First-principles data

compound, space group, experiment, method, remark, result
PmMn2Ge2 (promethium manganese germanide), I4/mmm, -, DFT (r2SCAN), 4f moments left out, net magnetic moment μ 0.00 μB/atom
Ga2TeF4, P21/m, -, r²SCAN+rVV10, -, theoretical density 4.09 g/cc; ΔE vs. competing phases 88 meV/atom; atomization energy per atom 3.98 eV per atom
Mn-Al-Sn compound MnAl2Sn, Cmcm, -, DFT (r2SCAN), -, net magnetic moment μ 0.00 μB/atom
ZnAl2S4, R32, -, DD-r²SCANH with spin-orbit coupling, -, "smallest vertical gap relative to the band gap Eg, both from DD-r2SCANH 0.02 eV"
MgSO3·5H2O, P1, -, r²SCAN+rVV10, -, average volume per atom 8.6 A^3/atom
Be4CaCN2 (001), P4/mmm, -, DFT (r2SCAN), -, specific surface energy 1.27 J/m2
LiFeSe2 (lithium iron selenide), Cm, -, hybrid DFT (HSE06), -, computed bandgap 1.70 eV
Hf2TaC, P21/m, -, DFT (r2SCAN), -, average volume per atom 16.5 A^3/atom
Ti5VCrBi, Pmm2, -, DFT (PBEsol), -, net magnetic moment μ 0.17 μB/atom
ScF3, P3121, "ScF3 (ReO3 type, Pm-3m): formation enthalpy -1585.3 kJ/mol, or -4.1076 eV/atom (298 K)", DFT (r2SCAN), -, E_form -4.12 eV per atom
TiHfLa3LiO9, P-1, -, hybrid DFT (HSE06), -, computed Eg^dir 5.25 eV; computed band gap including spin-orbit coupling 5.24 eV
MgTa2N4, I-42d, -, B3LYP, -, computed Eg^dir 2.25 eV; computed band gap including spin-orbit coupling 2.19 eV; theoretical density 8.39 g/cc; ΔE vs. competing phases 39 meV/atom